First-principles data

crystal & symmetry & system & functional & remark & V/N [Å³/atom] \\
\hline
CsMg$_4$SbAs$_2$ & P4/mmm & - & r2SCAN & - & 28.9 \\
GaB2As3 & P63mc & - & PET-OMat-S (machine-learned potential) & - & 16.9 \\
CdCuTiSe$_4$ & I$\bar{4}$ & - & MACE-MPA-0 (machine-learned potential) & doubtful: it relaxed to a cell whose proportions differ from the given one's by over 8% & 26.7 \\
SrIr$_2$P$_2$ & I4/mmm & -1.5% strain applied along the [110] axis & PET-MAD-S 1.6 (machine-learned potential) & - & 18.9 \\
Ag2Cu3 & I4/mmm & - & BEEF-vdW & - & 14.9 \\
Nb5W4 & I4/mmm & -1% biaxial strain in the (001) plane & MACE-MPA-0 (machine-learned potential) & - & 17.0 \\
AlGaN2 & P3m1 & +2.4% uniaxial strain along [11-20] & PBEsol & - & 11.0 \\
ordered Sr$_{0.5}$Ba$_{0.5}$O$_2$ & C2/m & - & r2SCAN & - & 15.3 \\